PET-MAD-S 1.6 (machine-learned potential) run on W₂SiC (Imm2) (remark: without LO-TO splitting) finished: maximum zone-center phonon frequency (no LO-TO splitting) = 537 cm⁻¹
DFT (PBEsol) run on PbSn₄S₅ (R-3m) finished: G_VRH = 33.47 GPa, isotropic Young's modulus in the Voigt–Reuss–Hill (VRH) scheme = 84.86 GPa, elastic modulus C11 = 103.4 GPa, elastic modulus C12 = 31.15 GPa, elastic modulus C13 = 47.93 GPa, elastic modulus C33 = 87.29 GPa
LDA+SOC run on AlPd3 (Pm-3m) finished: DOS near EF (about ±0.2 eV) = 0.793 states/eV per atom, avg. Fermi velocity vF = 3.480 10⁵ m/s
SevenNet-l3i5 (machine-learned potential) run on NaLaSn₂O₆ (R3) finished: V/N = 13.3 Å^3/atom
DFT (r2SCAN) run on Y₆AlGaSe₄ (C2/m), under biaxial strain of +0.5% in the (001) plane finished: a-axis length = 7.119 angstrom, cell length b = 12.82 angstrom, cell parameter along the c axis = 7.067 angstrom, volumetric mass density = 5.231 g/cc, mean NN distance = 2.906 angstrom, minimum distance from Al to its nearest neighbors = 2.936 angstrom
rVV10 run on Sb₅AsP₆ (P31m) finished: B0 = 25 GPa
DFT (PBEsol) run on K₂AcLaS₄ (P2/m) finished: softest optical mode frequency at q = 0 (negative if unstable) = 58.74 cm⁻¹, average high-frequency dielectric constant = 4.719, direction-averaged n(0) = 2.172
HSEsol run on HfTi₂AlB (P4/mmm) finished: softest optical mode frequency at q = 0 (negative if unstable) = 169.1 cm⁻¹
DFT (PBEsol) run on Nb₉Fe₂Ru (C2/m) finished: DOS near EF (about ±0.4 eV) = 0.801 states/eV per atom, G_VRH = 78.22 GPa, isotropic Young's modulus in the Voigt–Reuss–Hill (VRH) scheme = 208.8 GPa, largest normal-mode wavenumber at the simulation cell's Brillouin-zone center = 272.0 cm⁻¹, mixing energy relative to Nb₃Ru and Nb₃Fe in the P4/mmm structure = 1.304 meV atom⁻¹, Hill-averaged Poisson ratio = 0.335
DFT (PBEsol) run on HfSnGe2O8 (Cmmm) finished: polycrystalline shear wave velocity = 3.882 km/s, Debye temperature from elastic constants = 581.3 K
DFT (PBEsol) run on CaPtCu₄ (P-6m2) finished: ab-plane ρ × λ = 15.75 10⁻¹⁶ Ω m², ρλ along the c-axis = 13.07 10⁻¹⁶ Ω m², Hill-averaged Poisson ratio = 0.312, aggregate compressional wave velocity VP = 4.660 km/s, polycrystalline shear wave velocity = 2.437 km/s, Debye temperature from elastic constants = 328.4 K
AM05 run on Lu₂CrO₆ (I-42m), sheared by +4.5% between the [110] and [001] axes finished: theoretical bandgap energy = 2.19 eV
DFT (r2SCAN) run on BaLuO₆I (P312), under biaxial strain of +1% in the (0001) plane finished: strain energy Es = 2.236 meV atom⁻¹, average in-plane stress (σxx + σyy)/2 (tensile > 0) = 2.159 GPa
hybrid DFT (HSE06) run on BeZn₃Te₄ (R3m) finished: V/N = 27.3 Å^3/atom
OFR2 run on LaYRuPd (F-43m) finished: DOS near EF (about ±0.2 eV) = 0.580 states/eV per atom, avg. Fermi velocity vF = 3.717 10⁵ m/s
rVV10 run on As₂SSe₂ (R-3m), under biaxial strain of -3% in the (0001) plane (remark: without LO-TO splitting) finished: maximum zone-center phonon frequency (no LO-TO splitting) = 262 cm⁻¹